Calculated properties

Ni$_5$Fe(010) surface in Cmmm, no. 65, 15.6 Å thick / PBEsol / work function: 4.88 eV